| Formula | Theory | Remark | Result |
|---|---|---|---|
| a-Sb₂₆Ge₁₈S₅₆ | r2SCAN with HSE06's shift | a learned potential made the glass | n at 1550 nm 2.732 |
| a-Sb₄₀Se₄₆S₁₄ | r²SCAN | a learned potential made the glass | low-frequency dielectric constant 27.0 |
| amorphous SiOxNy (N/(N+O) = 0.33) | r2SCAN+rVV10 | a learned potential made the glass | ρ 2.479 g/cm³; Young modulus 117 GPa; mean cation coordination number 4.00; average bond length 1.671 angstrom; formation energy E_f -2.22 eV per atom |
| a-H₅₀Si₂₀C₁₅N₁₅ (2.210 g/cc) | r2SCAN with HSE06's shift | a learned potential made the glass; this method failed a lab check: refractive index | n at 633 nm 2.055 |